{"compound": "NaCN", "space_group": "Pnma, orthorhombic", "method": "v2-sregTM", "electron effective mass m* [mₑ]": 1.85}
{"compound": "RuNb4(110) surface", "space_group": "C2/m, monoclinic", "system": "12.7 Å film", "method": "r2SCAN+SOC", "remark": "doubtful: it includes the strain energy of another functional's geometry", "surface energy per unit area [J/m2]": 2.68}
{"compound": "NbSe2", "space_group": "P63/mmc, hexagonal", "system": "Zn substituting for Nb (site 1 of 2), 1 in 12", "method": "r2SCAN+D3(BJ)", "unit-cell parameter a [Å]": 3.499, "lattice constant c [Å]": 24.81, "avg. dopant–NN distance (6 neighbors) [Å]": 2.596, "ΔV/V (per-atom volumes) [%]": 0.969}
{"compound": "NiPt6Co5", "space_group": "Immm, orthorhombic", "method": "MACE-MPA-0 (machine-learned potential)", "minimum optical phonon frequency ω_min at the Γ point (imaginary modes negative) [cm⁻¹]": 83.82}
{"compound": "Co7Cu", "space_group": "Imm2", "system": "(100) surface, 4.9 Å film", "method": "r2SCAN", "calculated band gap [eV]": 0.00}
{"compound": "Pt3Si", "space_group": "C2/m, monoclinic", "method": "HSE06", "remark": "doubtful: it includes the strain energy of another functional's geometry", "heat of formation [eV atom⁻¹]": -0.66, "experimental value": "Pt3Si (phase not stated): formation enthalpy -210.9 kJ/mol"}
{"compound": "ScRbTe2(11-20) surface", "space_group": "R-3m, rhombohedral", "system": "8.5 Å film", "method": "HISS", "calculated direct gap E_g,dir [eV]": 2.457}
{"compound": "W3MoS2Se6", "space_group": "P-6m2", "system": "As substituting for S, 1 in 6", "method": "r2SCAN+D3(BJ)", "remark": "doubtful", "total magnetization of the cell [μ_B]": 0.200, "highest spin moment of any atom [μ_B]": 0.039}